Computed values

the gas-phase reaction Ni(CO)3(OH2) → Ni(CO)3 + H2O; ωB97M-V//PBE0-D3(BJ) (remark: this method missed its lab check); bond dissociation enthalpy at 298 K: 16.9 kJ/mol; Gibbs energy of reaction at 298 K and 1 bar: -17 kJ/mol; Gibbs energy of reaction at 500 K and 1 bar: -41 kJ/mol; Gibbs energy of reaction at 700 K and 1 bar: -65 kJ/mol
Cl on O's site in amorphous In-Ga oxide (In:Ga = 1:2), mean over sites; HSE06 (relaxed in HSE06) (remark: a learned potential made the glass; not checked against measurements); reaction energy of filling the O vacancy (negative if favourable) (from ½Cl2, charge 0 when empty and +1 when filled, Fermi level at the conduction band minimum): -1.44 eV; reaction energy of filling the O vacancy (negative if favourable) (from ½Cl2, charge +2 when empty and +1 when filled, Fermi level at the conduction band minimum): -1.63 eV
AlH2(N(CH3)2) on the Al-terminated RuAl(100) surface; rev-vdW-DF2; zero-point energy change on adsorption: 0.06 eV; net Bader charge on the adsorbate: -0.43 e; work function change on adsorption (one adsorbate per 1.07 nm²): 0.04 eV; highest harmonic wavenumber of the adsorbate: 3004 cm-1
amorphous In-Ga oxide (In:Ga = 3:1), O atom (neighbours Ga at 1.84 Å (which has 3 O), Ga at 1.95 Å (4 O), In at 2.20 Å (6 O); 2.4 Å from the defect) at an O vacancy holding one H (charge +1; as H on metal; the missing O was bonded to 1 In and 2 Ga; nearest metals Ga at 1.8 Å, Ga at 2.2 Å, In at 2.3 Å, In at 3.2 Å and Ga at 3.2 Å); r2SCAN ΔSCF (remark: not checked against measurements; a learned potential made the glass; without the cell's charged background, about 0.2 eV higher per unit of positive charge); core-level O 1s binding-energy shift (relative to its element's mean in the defect-free film): 0.58 eV
a-SiO2 (4.1 OH/nm²), reaction OH* + MeSH → SMe* + H2O (MeSH = methanethiol), in-plane cell area 1.45 nm²; ωB97M-V//r2SCAN+rVV10 (remark: r2SCAN+rVV10 missed its lab check on barriers; one patch of a glass that a learned potential made; the reference surface relaxed to a lower form; the slab has a lower form); transition-state energy (relative to the separated reactants): 1.35 eV
*CH3C(CH)NCCH3 → *CH3C(CH)N + *CH3C on the Si-terminated (111) facet of CoSi2; harmonic transition-state theory on r2SCAN+rVV10//rev-vdW-DF2 (remark: the same calculation in rev-vdW-DF2 missed its lab check on barriers); log10 of the forward rate constant in s⁻¹ (200 °C): 3.8; log10 of the forward rate constant in s⁻¹ (300 °C): 5.5; log10 of the forward rate constant in s⁻¹ (400 °C): 6.7; log10 of the backward rate constant in s⁻¹ (300 °C, per site at unit coverages): 5.2
Al6Re (space group Cmcm), rhenium-on-aluminum antisite, Al(8f); LAK + defect scattering theory (remark: not checked against measurements; only the initial slope, as a whole at.% may add far less); residual resistivity in the dilute limit (averaged over directions): 92.8 μΩ cm per at.%
amorphous phase of In-Ga-Zn-O with 5:1:6 cation stoichiometry, O atom (bonded to 1 In and 2 Zn; 3.02 Å from the defect) at an O vacancy (charge 0; the missing O was bonded to 1 In, 1 Ga and 1 Zn; nearest metals Ga at 1.5 Å, Zn at 1.7 Å, In at 2.4 Å, Zn at 3.2 Å and In at 3.7 Å); LAK on r2SCAN geometries (remark: such values missed their lab check; a learned potential made the glass; the sign means little, as η is near 1); quadrupole coupling C_Q of ¹⁷O: -2.26 MHz